First-principles data

formula  space group  case  theory  remark  energy of formation [eV]
CsSnF2Br  Cm, #8  point defect Vac_Sn^×, 35-site supercell, all Δμ = 0 relative to the elemental phases  HSE06  doubtful: it includes the strain energy of another functional's geometry  0.37